Computed values

lanthanum gold germanide LaAuGe2 in #63 by r2SCAN -> imaginary part of the interband dielectric function at 3 eV 15, imaginary part of the interband dielectric function at 5 eV 7.2
SrRh2Al3 intermetallic in #63 by r2SCAN -> E_form -0.82 eV per atom